Calculated properties

formula; case; method; remark; result
WF₆ adsorbate on a clean GaAs(110) substrate; molecular adsorbate, areal density 0.74 nm⁻²; RPBE-D3//r2SCAN+rVV10; the same calculation in r2SCAN+rVV10 missed its lab check; adsorption energy (negative if bound) -0.22 eV
WCl₆_ads on tungsten (110); -; r2SCAN+rVV10//rev-vdW-DF2; "the same calculation in rev-vdW-DF2 missed its lab check; some starts fell apart, so it may be short-lived"; "adsorption energy (negative if bound) -3.80 eV; formation energy (against W(s), HCl(g) and H2(g)) -4.95 eV"
SiCl2 adsorbed on Ni(111); -; rev-vdW-DF2; this method missed its lab check; "adsorption energy (negative if bound) -2.85 eV; formation energy (against HCl(g), SiH4(g) and H2(g)) -3.05 eV"
MoCl4 adsorbed on Mo(110) precovered with 6.2 O per nm²; 1.12 nm² cell; RPBE//rev-vdW-DF2; "the same calculation in rev-vdW-DF2 missed its lab check on clean surfaces; the layer rearranges into a higher form than its reference, and a lower one may exist; it may split as it lands"; adsorption energy (negative if bound) -2.40 eV
OH on anatase TiO₂(101) after fluorination to 5.2 terminal and 5.2 bridging F per nm²; molecular adsorbate, areal density 0.86 nm⁻²; r2SCAN+rVV10; not checked against measurements; adsorption energy (negative if bound) -0.31 eV
H2Se adsorbed on bare NiAl(110); coverage 1.08 per nm², intact; RPBE; "the same calculation in r2SCAN+rVV10 missed its lab check; at best metastable, as a reacted form is lower in r2SCAN+rVV10"; adsorption energy (negative if bound) -0.02 eV
MoF₅ adsorbed on the silicon-terminated (112) face of tetragonal MoSi₂ already covered with 7.3 hydrogen atoms per square nanometer; 1.24 nm² of surface per periodic cell; RPBE//rev-vdW-DF2; "the same calculation in rev-vdW-DF2 missed its lab check on clean surfaces; the surface itself rearranges; the layer rearranges into a higher form than its reference, and a lower one may exist"; "adsorption energy (negative if bound) -1.07 eV; change in adsorption energy from the clean surface (positive if weaker) 0.66 eV"
Br adatom on clean Co(0001); 1.19/nm² coverage; RPBE; the same calculation in r2SCAN+rVV10 missed its lab check; "adsorption energy (negative if bound) -2.90 eV; adsorption energy (against half a free Br2 molecule) -1.78 eV"
adsorbed XeF₂ on the hydroxylated (-111) surface of monoclinic HfO₂, with 2.3 terminal and 2.3 bridging OH groups per nm²; molecular adsorbate, areal density 0.76 nm⁻²; r2SCAN+rVV10; "not checked against measurements; at best metastable, as a reacted form is lower in r2SCAN+rVV10"; adsorption energy (negative if bound) -1.05 eV
acetylacetone (enol) adsorbed on α-cristobalite SiO2(101) with 4.9 Si-CH3 per nm²; molecular adsorbate, areal density 0.61 nm⁻²; RPA+rSE@PBEsol//r2SCAN+rVV10; "not checked against measurements; at best metastable, as a reacted form is lower in r2SCAN+rVV10"; adsorption energy (negative if bound) -0.40 eV
adsorbed SiCl₂ on bare Ru(0001); molecular adsorbate, areal density 0.99 nm⁻²; rev-vdW-DF2; "the same calculation in r2SCAN+rVV10 missed its lab check; at best metastable, as a reacted form is lower in r2SCAN+rVV10"; adsorption energy (negative if bound) -3.36 eV
O/α-Al₂O₃(1-102) (bare surface); 0.82/nm² coverage; HSE06-D3//r2SCAN+rVV10; not checked against measurements; "adsorption energy (negative if bound) -1.62 eV; adsorption energy (against half a free O2 molecule) 1.10 eV"